DFT results

We ran BEEF-vdW on La₃MnFeSb₃O₁₄ (#166) (remark: doubtful: it includes the strain energy of another functional's geometry) and found that its energy of mixing from La3Mn2Sb3O14 and La3Fe2Sb3O14 in the R-3m structure is 10.47 meV/atom.